First-principles data

Crystal & Space group & System & Functional & Remark & Result \\
\hline
monoclinic HfO2 & P21/c & C on O's site next to Si on Hf's site, charge +3, spin 1/2, on the O site with 3 Hf at a mean 2.08 Å, about C1 symmetry, nucleus: O with 1 C at 1.38 Å and 2 Hf at 2.12 to 2.19 Å, 1.38 Å from the atom with the most spin & HSE & - & principal ¹⁷O hyperfine value (smallest in size) -0.64 MHz; principal ¹⁷O hyperfine value (middle in size) -1.88 MHz; principal ¹⁷O hyperfine value (largest in size) -42.5 MHz; core-polarization part of the isotropic ¹⁷O hyperfine coupling 9.17 MHz \\
elementary step *HCl → *Cl + *H on the Al/Rh-terminated (110) surface of RhAl & - & - & rev-vdW-DF2 & this method missed its lab check & activation barrier from the adsorbed reactant 0.06 eV; energy of the transition state relative to the gas-phase reactant -0.19 eV \\
bare W(110) & - & reaction phenol → C6H5O* + H* (by C-H scission), 1.13 nm² cell, gas at 10 Pa & transition-state theory on rev-vdW-DF2//r2SCAN+rVV10 & this method missed its lab check on sticking probabilities; assumes that the H is carried off; with estimated vibrations & log10 of the net rate per site in s⁻¹, ignoring competing reactions (150 °C) 4.0; log10 of the net rate per site in s⁻¹, ignoring competing reactions (250 °C) 4.4; log10 of the net rate per site in s⁻¹, ignoring competing reactions (350 °C) 4.3; log10 of the net rate per site in s⁻¹, ignoring competing reactions (450 °C) 4.3 \\
reaction Mo(CH2CHCH2)Cp(CO)* → Mo(CH2CHCH2)(Cp)* + CO* on Mo(111) & - & - & harmonic transition-state theory on RPBE//rev-vdW-DF2 & - & log10 of the forward rate constant in s⁻¹ (200 °C) 12.9; log10 of the forward rate constant in s⁻¹ (300 °C) 12.9; log10 of the forward rate constant in s⁻¹ (400 °C) 12.9 \\
cubic diamond (C) & - & boron–vacancy pair (VC–BC), charge -1, spin 1, about C3v symmetry, nucleus: C with 3 C at 1.50 to 1.51 Å, with the most spin, mean of 3 alike & r2SCAN on HSE06 geometries & in a test radical the isotropic part was over 25% off the all-electron value & isotropic ¹³C hyperfine coupling a 149 MHz; axial ¹³C hyperfine coupling b (A∥ = a + 2b) 30.1 MHz \\
single Ag adatom on clean Ge(100)-p(2×2) with buckled dimers & - & before reaction with the surface & HSE06+D3(BJ)//r2SCAN+rVV10 & the same calculation in r2SCAN+rVV10 missed its lab check; may include a change of the surface itself & binding energy against the free atom (positive if bound) 2.08 eV \\
SiH$_3$SiH adsorbed on the Si-terminated C54 TiSi$_2$(111) surface & - & - & rev-vdW-DF2 & - & shortest bond from adsorbate Si to surface Si 2.44 Å; shortest bond from adsorbate Si to surface Ti 2.59 Å; longest Si-H bond length within the adsorbate 1.50 Å; Si-Si bond length within the adsorbate 2.36 Å \\
amorphous Al2O3 with 7.2 OH per nm² & - & tricarbonyl(trimethylenemethane)ruthenium adsorbed on a full inhibitor layer of (dimethylamino)trimethylsilane (bound by SiMe3(NMe2) + H* → SiC3H9* + C2H7N; 2.7 per nm²), 1.11 nm² cell & transition-state theory on ωB97M-V//r2SCAN+rVV10 & not checked against measurements; one patch of a glass that a learned potential made; the slab has a lower form; with estimated vibrations & Arrhenius activation energy of molecular desorption (250 °C) 0.60 eV; log10 of the rate constant of molecular desorption in s⁻¹ (150 °C) 10.4; log10 of the rate constant of molecular desorption in s⁻¹ (250 °C) 11.8; log10 of the rate constant of molecular desorption in s⁻¹ (350 °C) 12.7 \\
Al$_3$YN$_4$ & No. 8 & substitutional chlorine impurity at the nitrogen site (ClN), ordered-alloy cell, site 2a, Al coordination number 4, mean distance to these Al atoms 2.02 Å, with elemental reference states as the atomic chemical potentials & HSE & a lower state may be missing; not checked against measurements & formation energy with Fermi level in mid gap -0.80 eV; most stable charge with Fermi level in mid gap 2 e; formation energy with Fermi level at valence band top (charge +2) -4.54 eV \\
aqueous half-reaction [MoO2Cl2(H2O)2] + H⁺ + e⁻ ⇌ [MoOCl2(OH)(H2O)2] & - & - & r2SCAN-D4/SMD//B3LYP-D4 with 12 explicit outer waters & the method's mean absolute error on like measurements is 0.30 V & standard reduction potential vs SHE 0.32 V \\
gaseous Mo(NtBu)Br2 & - & name: dibromo(tert-butylimido)molybdenum & ωB97M-V//ωB97X-D3(BJ) & a ground state's spin is unsure & Mo 4d share of the extra electron's orbital in the relaxed anion 58 %; Br 4p share of the extra electron's orbital in the relaxed anion 13 %; N 2p share of the extra electron's orbital in the relaxed anion 12 %; Mo 5s share of the extra electron's orbital in the relaxed anion 5 %; share of the extra electron's orbital in the relaxed anion that lies outside the free atoms' occupied shells 6 %; root-mean-square radius of the extra electron's orbital in the relaxed anion 1.8 Å \\
bixbyite In$_2$O$_3$ & No. 206 & nitrogen–nitrogen complex (NO–NO), lowest formation energy configuration for each q & r²SCAN & not checked against measurements & transition level above valence band (+3/+2) 0.86 eV; pressure coefficient of the transition level's height above the valence band (+3/+2) -41 meV/GPa; pressure coefficient of the transition level's depth below the conduction band (+3/+2) 75 meV/GPa \\
gaseous Ni(CO)(PMe3)⁺ & - & doublet, cation of: carbonyl(trimethylphosphine)nickel & ωB97X-D3(BJ) & - & Hirshfeld charge on the Ni atom 0.26 e; Hirshfeld charge on the carbonyl ligand 0.23 e; Hirshfeld charge on the trimethylphosphine ligand 0.52 e; Hirshfeld spin population on the Ni atom 0.98; Hirshfeld spin population on the carbonyl ligand 0.00; Hirshfeld spin population on the trimethylphosphine ligand 0.01 \\
gas-phase dissociative electron attachment e⁻ + MoCp(NO) → Mo(NO) + Cp⁻ & - & - & ωB97M-V//ωB97X-D3(BJ) & not checked against measurements; a ground state's spin is unsure; spin-contaminated & thermochemical threshold energy at 0 K 1.85 eV \\
gaseous AlMeEt & - & name: ethyl(methyl)aluminium & binary-encounter-Bethe (BEB) theory on Hartree-Fock orbitals with an ωB97M-V threshold & not checked against measurements & total electron-impact ionization cross section at 50 eV 12.1 Å²; total electron-impact ionization cross section at 70 eV 12.4 Å²; total electron-impact ionization cross section at 100 eV 11.7 Å²; total electron-impact ionization cross section at 200 eV 8.89 Å²; total electron-impact ionization cross section at 500 eV 5.05 Å²; total electron-impact ionization cross section at 1000 eV 3.02 Å² \\
otherwise bromine-terminated Si(001) 2x1 surface & - & reaction SiH2Cl2(g) → SiH2Cl* + Cl* (dissociative adsorption) at the two atoms of one dimer (bare Si and bare Si), 2.36 nm² surface cell & HSE06-D3(BJ)//r2SCAN+rVV10 with a ωB97M-V cluster correction & not checked against measurements & adsorption energy before reaction (negative if bound) -0.83 eV; reaction energy (from the separated reactants to the product) -2.28 eV \\